DFT results

When O₈ScTa₂Y in P2 is calculated with DFT (PBEsol), the mean Ta–neighbor distance (6 nearest neighbors) is 2.007 Å. We ran r2SCAN meta-GGA on TaNbW2O8 in Cmm2 and found that its mean Ta–neighbor distance (6 nearest neighbors) is 2.059 Å. When NbO₅Ta in P-1 is calculated with DFT (PBEsol), the mean Ta–neighbor distance (6 nearest neighbors) is 1.999 Å. We ran DFT (PBE) on ordered AlTa₀.₅Nb₀.₅O₄ in Immm and found that its mean Ta–neighbor distance (6 nearest neighbors) is 1.989 Å. We ran DFT (PBEsol) on Zr2TaRuO8 in Imm2 and found that its mean Ta–neighbor distance (6 nearest neighbors) is 1.993 Å. We ran DFT (PBE) on V2TaNbO8 in Immm and found that its mean Ta–neighbor distance (6 nearest neighbors) is 2.006 Å. When aluminium tantalate (AlTaO₄) in C2/m is calculated with DFT (PBE), the mean Ta–neighbor distance (6 nearest neighbors) is 2.025 Å. When TaCl4 in C2/m is calculated with PBE+D3(BJ), the mean Ta–neighbor distance (6 nearest neighbors) is 2.421 Å. When TaNO in C2/m is calculated with DFT (PBEsol), the mean Ta–neighbor distance (6 nearest neighbors) is 2.053 Å. We ran DFT (PBEsol) on ordered Ta₁.₅Nb₀.₅O₅ in Cm and found that its mean Ta–neighbor distance (6 nearest neighbors) is 1.988 Å and its mean Nb–neighbor distance (6 nearest neighbors) is 1.994 Å. We ran DFT (PBEsol) on YScTaNbO8 in P2 and found that its mean Ta–neighbor distance (6 nearest neighbors) is 2.008 Å and its mean Nb–neighbor distance (6 nearest neighbors) is 2.004 Å.